First-principles data

rev-vdW-DF2 gives C2 adsorbed on the N termination of epsilon-TaN(10-11) a d_min(C–Ta), adsorbate C to surface Ta of 2.14 Å and a C–C bond length in the adsorbate of 1.31 Å.